Computed values

Task: estimate the rev-vdW-DF2 result for an ordered monolayer of the carboxylic acid C5H10O2 (R-COOH → RCOO* + ½ H2, R = butyl) on adsorbate-free Ta(110) surface (5.21 molecules per nm², 2 per cell) (remark: not checked against measurements; a carboxylate has bent over, and binds through its carbon too).
Answer: grafting energy per molecule from the vapour onto the ungrafted surface (favourable when negative) -3.44 eV and ΔE_rxn per unit area (vs uncoated surface + gas, negative if exothermic) -18.0 eV/nm²

Q: What does rev-vdW-DF2 give for an ordered monolayer of the thiol C11H25NS (R-SH → RS* + ½ H2, R = 11-aminoundecyl) on bare (110) surface of RuAl (3.99 molecules per nm², 1 per cell) (remark: not checked against measurements; r2SCAN+rVV10's magnetism here may be an artefact)?
A: The grafting energy per molecule from the vapour onto the ungrafted surface (favourable when negative) is -3.15 eV, the ΔE_rxn per unit area (vs uncoated surface + gas, negative if exothermic) is -12.6 eV/nm² and the work function of the surface without the monolayer is 4.97 eV.

Q: What does r2SCAN+rVV10 on rev-vdW-DF2 geometries give for an ordered monolayer of the amine C4H11N (R-NH2 → RNH2*, R = butyl) on bare (001) facet of the β polymorph of Mo2N (3.69 molecules per nm², 2 per cell) (remark: not checked against measurements; r2SCAN+rVV10's magnetism here may be an artefact; the uncoated surface has a lower, rebuilt form)?
A: The grafting energy per molecule from the vapour onto the ungrafted surface (favourable when negative) is -1.51 eV.

Q: What does BEEF-vdW on rev-vdW-DF2 geometries give for an ordered monolayer of the thiol C11H22S (R-SH → RS* + ½ H2, R = undec-10-enyl) on adsorbate-free Co(0001) surface (5.44 molecules per nm², 2 per cell) (remark: not checked against measurements)?
A: The grafting energy per molecule from the vapour onto the ungrafted surface (favourable when negative) is -1.87 eV and the work function of the surface without the monolayer is 5.14 eV.

Task: estimate the r2SCAN+rVV10 on rev-vdW-DF2 geometries result for an ordered monolayer of the amine C12H27N (R-NH2 → RNH2*, R = dodecyl) on bare CoSi2(111), ending in a Si-Co-Si trilayer (3.28 molecules per nm², 2 per cell) (remark: not checked against measurements).
Answer: grafting energy per molecule from the vapour onto the ungrafted surface (favourable when negative) -1.90 eV and work function of the surface without the monolayer 5.34 eV

Task: estimate the r2SCAN+rVV10 on rev-vdW-DF2 geometries result for an ordered monolayer of the phosphonic acid C10H6F17O3P (R-PO(OH)2 → RPO3H* + ½ H2, R = 1H,1H,2H,2H-perfluorodecyl) on adsorbate-free Re(0001) surface (3.81 molecules per nm², 1 per cell) (remark: not checked against measurements).
Answer: grafting energy per molecule from the vapour onto the ungrafted surface (favourable when negative) -3.38 eV and work function of the surface without the monolayer 5.18 eV

Q: What does BEEF-vdW on rev-vdW-DF2 geometries give for an ordered monolayer of the aminosilane C11H19NSi (O-H* + R-SiMe2(NMe2) → O-SiMe2R* + HNMe2, R = benzyl) on hydroxylated α-quartz SiO2(0001) (9.7 geminal silanols/nm²) (2.44 molecules per nm², 2 per cell) (remark: not checked against measurements)?
A: The grafting energy per molecule from the vapour onto the ungrafted surface (favourable when negative) is -0.81 eV.

Q: What does rev-vdW-DF2 give for an ordered monolayer of the amine C6H7N (R-NH2 → RNH2*, R = phenyl) on bare Pd(111) (3.81 molecules per nm², 2 per cell) (remark: not checked against measurements; r2SCAN+rVV10's magnetism here may be an artefact)?
A: The grafting energy per molecule from the vapour onto the ungrafted surface (favourable when negative) is -1.19 eV, the ΔE_rxn per unit area (vs uncoated surface + gas, negative if exothermic) is -4.5 eV/nm² and the work function of the surface without the monolayer is 5.58 eV.